Computed values

* BeMnF6 (Imm2, no. 44): r2SCAN+U average voltage vs. Li down to 1.5 V 3.35 V, specific capacity for lithium down to 1.5 V 602 mAh/g, relative volume change upon reaction with lithium down to 1.5 V 19 %